At the r2SCAN with spin–orbit coupling level, mobile holes (h⁺) in cubic perovskite KCaCl3 shows a Seebeck coefficient at 300 K (doping 1e+18 per cm³) of 735 μV/K, a Seebeck coefficient at 300 K (doping 1e+19 per cm³) of 537 μV/K, a Seebeck coefficient at 300 K (doping 1e+20 per cm³) of 340 μV/K and a Seebeck coefficient at 300 K (doping 1e+21 per cm³) of 149 μV/K.

According to r2SCAN with spin–orbit coupling, holes in K4PdP2S8 (P-1) has a Seebeck coefficient at 300 K (doping 1e+18 per cm³) of 687 μV/K, a Seebeck coefficient at 300 K (doping 1e+19 per cm³) of 489 μV/K, a Seebeck coefficient at 300 K (doping 1e+20 per cm³) of 292 μV/K and a Seebeck coefficient at 300 K (doping 1e+21 per cm³) of 109 μV/K.

According to HSE06 with spin–orbit coupling, mobile holes (h⁺) in Y2SiO4Se (Pbcm, no. 57) has a Seebeck coefficient at 300 K (doping 1e+18 per cm³) of 661 μV/K, a Seebeck coefficient at 300 K (doping 1e+19 per cm³) of 463 μV/K, a Seebeck coefficient at 300 K (doping 1e+20 per cm³) of 267 μV/K and a Seebeck coefficient at 300 K (doping 1e+21 per cm³) of 83 μV/K.

At the HSE06 with spin–orbit coupling level, holes in CaGaO(BO3) (Ccc2) (remark: The holes are so heavy that they may hop rather than move in bands, which the calculation assumes) shows a Seebeck coefficient at 300 K (doping 1e+18 per cm³) of 825 μV/K, a Seebeck coefficient at 300 K (doping 1e+19 per cm³) of 626 μV/K, a Seebeck coefficient at 300 K (doping 1e+20 per cm³) of 428 μV/K and a Seebeck coefficient at 300 K (doping 1e+21 per cm³) of 228 μV/K.

According to HSE06, electron transport in half-Heusler HoPtSb has a Seebeck coefficient at 300 K (doping 1e+18 per cm³) of -297 μV/K, a Seebeck coefficient at 300 K (doping 1e+19 per cm³) of -216 μV/K, a Seebeck coefficient at 300 K (doping 1e+20 per cm³) of -177 μV/K and a Seebeck coefficient at 300 K (doping 1e+21 per cm³) of -61 μV/K.

At the HSE06 with spin–orbit coupling level, holes in Cd4OS3 (Pmn21) shows a Seebeck coefficient at 300 K (doping 1e+18 per cm³) of 537 μV/K, a Seebeck coefficient at 300 K (doping 1e+19 per cm³) of 343 μV/K, a Seebeck coefficient at 300 K (doping 1e+20 per cm³) of 179 μV/K and a Seebeck coefficient at 300 K (doping 1e+21 per cm³) of 81 μV/K.

At the HSE06 with spin–orbit coupling level, mobile holes (h⁺) in Ba4AgSb3O12 (Im-3m, no. 229) shows a Seebeck coefficient at 300 K (doping 1e+18 per cm³) of 577 μV/K, a Seebeck coefficient at 300 K (doping 1e+19 per cm³) of 380 μV/K, a Seebeck coefficient at 300 K (doping 1e+20 per cm³) of 192 μV/K and a Seebeck coefficient at 300 K (doping 1e+21 per cm³) of 65 μV/K.

At the HSE06 with spin–orbit coupling level, electron transport in BiGaS3 (Ama2, no. 40) shows a Seebeck coefficient at 300 K (doping 1e+18 per cm³) of -401 μV/K, a Seebeck coefficient at 300 K (doping 1e+19 per cm³) of -210 μV/K, a Seebeck coefficient at 300 K (doping 1e+20 per cm³) of -73 μV/K and a Seebeck coefficient at 300 K (doping 1e+21 per cm³) of -42 μV/K.

According to HSE06 with spin–orbit coupling, electron transport in WO3 (Im-3, no. 204) has a Seebeck coefficient at 300 K (doping 1e+18 per cm³) of -422 μV/K, a Seebeck coefficient at 300 K (doping 1e+19 per cm³) of -233 μV/K, a Seebeck coefficient at 300 K (doping 1e+20 per cm³) of -108 μV/K and a Seebeck coefficient at 300 K (doping 1e+21 per cm³) of -44 μV/K.

At the r2SCAN with spin–orbit coupling level, mobile holes (h⁺) in Ag9BS6 (P1, no. 1) (remark: The undoped crystal's own electrons and holes change the coefficient by 10 μV/K or more up to 10¹⁸ per cm³ at 600 K and up to 10¹⁹ at 900 K, and the second set's often at heavier doping and lower temperature too. Those values, of which some even have their sign reversed, hang on the gap, and on giving electrons and holes the same relaxation time. r2SCAN usually makes a gap too narrow. HSE06 gives these bands a gap of 1.17 eV) shows a Seebeck coefficient at 300 K (doping 1e+18 per cm³) of 614 μV/K, a Seebeck coefficient at 300 K (doping 1e+19 per cm³) of 418 μV/K, a Seebeck coefficient at 300 K (doping 1e+20 per cm³) of 232 μV/K and a Seebeck coefficient at 300 K (doping 1e+21 per cm³) of 94 μV/K.

At the HSE06 with spin–orbit coupling level, electron transport in HfO2 (P4_2/nmc, no. 137) shows a Seebeck coefficient at 300 K (doping 1e+18 per cm³) of -505 μV/K, a Seebeck coefficient at 300 K (doping 1e+19 per cm³) of -312 μV/K, a Seebeck coefficient at 300 K (doping 1e+20 per cm³) of -148 μV/K and a Seebeck coefficient at 300 K (doping 1e+21 per cm³) of -45 μV/K.

At the HSE06 with spin–orbit coupling level, mobile holes (h⁺) in AgTaO(SeO3)2 (Cmcm, no. 63) (remark: The holes are so heavy that they may hop rather than move in bands, which the calculation assumes) shows a Seebeck coefficient at 300 K (doping 1e+18 per cm³) of 769 μV/K, a Seebeck coefficient at 300 K (doping 1e+19 per cm³) of 571 μV/K, a Seebeck coefficient at 300 K (doping 1e+20 per cm³) of 373 μV/K and a Seebeck coefficient at 300 K (doping 1e+21 per cm³) of 176 μV/K.

According to r2SCAN with spin–orbit coupling, mobile holes (h⁺) in Al2CO (R-3m, no. 166) (remark: The undoped crystal's own electrons and holes change the coefficient by 10 μV/K or more up to 10¹⁸ per cm³ at 900 K, and the second set's often at heavier doping and lower temperature too. Those values hang on the gap, and on giving electrons and holes the same relaxation time. r2SCAN usually makes a gap too narrow. HSE06 gives these bands a gap of 1.76 eV) has a Seebeck coefficient at 300 K (doping 1e+18 per cm³) of 615 μV/K, a Seebeck coefficient at 300 K (doping 1e+19 per cm³) of 417 μV/K, a Seebeck coefficient at 300 K (doping 1e+20 per cm³) of 218 μV/K and a Seebeck coefficient at 300 K (doping 1e+21 per cm³) of 44 μV/K.

According to HSE06 with spin–orbit coupling, holes in Ca2TiSnSi2O10 (P-1) has a Seebeck coefficient at 300 K (doping 1e+18 per cm³) of 743 μV/K, a Seebeck coefficient at 300 K (doping 1e+19 per cm³) of 545 μV/K, a Seebeck coefficient at 300 K (doping 1e+20 per cm³) of 348 μV/K and a Seebeck coefficient at 300 K (doping 1e+21 per cm³) of 157 μV/K.

According to r2SCAN with spin–orbit coupling, electrons in HfGe2O6 (C2/c) has a Seebeck coefficient at 300 K (doping 1e+18 per cm³) of -420 μV/K, a Seebeck coefficient at 300 K (doping 1e+19 per cm³) of -228 μV/K, a Seebeck coefficient at 300 K (doping 1e+20 per cm³) of -78 μV/K and a Seebeck coefficient at 300 K (doping 1e+21 per cm³) of -27 μV/K.

At the HSE06 with spin–orbit coupling level, mobile holes (h⁺) in Cd3ZnSe4 (P-43m, no. 215) shows a Seebeck coefficient at 300 K (doping 1e+18 per cm³) of 512 μV/K, a Seebeck coefficient at 300 K (doping 1e+19 per cm³) of 317 μV/K, a Seebeck coefficient at 300 K (doping 1e+20 per cm³) of 140 μV/K and a Seebeck coefficient at 300 K (doping 1e+21 per cm³) of 45 μV/K.

At the HSE06 with spin–orbit coupling level, electron transport in LiCdBO3 (P-1, no. 2) shows a Seebeck coefficient at 300 K (doping 1e+18 per cm³) of -400 μV/K, a Seebeck coefficient at 300 K (doping 1e+19 per cm³) of -209 μV/K and a Seebeck coefficient at 300 K (doping 1e+20 per cm³) of -67 μV/K.

According to HSE06 with spin–orbit coupling, electron transport in Sn2SeS (Pmn2_1, no. 31) has a Seebeck coefficient at 300 K (doping 1e+18 per cm³) of -372 μV/K, a Seebeck coefficient at 300 K (doping 1e+19 per cm³) of -185 μV/K, a Seebeck coefficient at 300 K (doping 1e+20 per cm³) of -62 μV/K and a Seebeck coefficient at 300 K (doping 1e+21 per cm³) of -38 μV/K.

According to r2SCAN with spin–orbit coupling, electrons in CuTaO3 (C2/m) has a Seebeck coefficient at 300 K (doping 1e+18 per cm³) of -736 μV/K, a Seebeck coefficient at 300 K (doping 1e+19 per cm³) of -538 μV/K, a Seebeck coefficient at 300 K (doping 1e+20 per cm³) of -340 μV/K and a Seebeck coefficient at 300 K (doping 1e+21 per cm³) of -141 μV/K.

At the r2SCAN with spin–orbit coupling level, electron transport in HfZr2N4 (Cmcm, no. 63) (remark: The undoped crystal's own electrons and holes change the coefficient by 10 μV/K or more up to 10¹⁸ per cm³ at 300 K, up to 10¹⁹ at 600 K and up to 10²⁰ at 900 K, and the second set's often at heavier doping and lower temperature too. Those values hang on the gap, and on giving electrons and holes the same relaxation time. r2SCAN usually makes a gap too narrow. HSE06 gives these bands a gap of 0.71 eV) shows a Seebeck coefficient at 300 K (doping 1e+18 per cm³) of -424 μV/K, a Seebeck coefficient at 300 K (doping 1e+19 per cm³) of -244 μV/K, a Seebeck coefficient at 300 K (doping 1e+20 per cm³) of -93 μV/K and a Seebeck coefficient at 300 K (doping 1e+21 per cm³) of -25 μV/K.

At the HSE06 with spin–orbit coupling level, holes in IrGa2 (Cmcm) shows a Seebeck coefficient at 300 K (doping 1e+18 per cm³) of 1 μV/K, a Seebeck coefficient at 300 K (doping 1e+19 per cm³) of 1 μV/K, a Seebeck coefficient at 300 K (doping 1e+20 per cm³) of 1 μV/K and a Seebeck coefficient at 300 K (doping 1e+21 per cm³) of 1 μV/K.

At the HSE06 with spin–orbit coupling level, electrons in Sr3Lu4O9 (R3) shows a Seebeck coefficient at 300 K (doping 1e+18 per cm³) of -381 μV/K, a Seebeck coefficient at 300 K (doping 1e+19 per cm³) of -192 μV/K and a Seebeck coefficient at 300 K (doping 1e+20 per cm³) of -58 μV/K.

At the r2SCAN with spin–orbit coupling level, electron transport in LiScP2O7 (P2_1, no. 4) (remark: The electrons are so heavy that they may hop rather than move in bands, which the calculation assumes) shows a Seebeck coefficient at 300 K (doping 1e+18 per cm³) of -675 μV/K, a Seebeck coefficient at 300 K (doping 1e+19 per cm³) of -477 μV/K, a Seebeck coefficient at 300 K (doping 1e+20 per cm³) of -281 μV/K and a Seebeck coefficient at 300 K (doping 1e+21 per cm³) of -102 μV/K.

At the r2SCAN with spin–orbit coupling level, mobile holes (h⁺) in KHTeOF4 (P2_1, no. 4) (remark: The holes are so heavy that they may hop rather than move in bands, which the calculation assumes) shows a Seebeck coefficient at 300 K (doping 1e+18 per cm³) of 813 μV/K, a Seebeck coefficient at 300 K (doping 1e+19 per cm³) of 615 μV/K, a Seebeck coefficient at 300 K (doping 1e+20 per cm³) of 416 μV/K and a Seebeck coefficient at 300 K (doping 1e+21 per cm³) of 214 μV/K.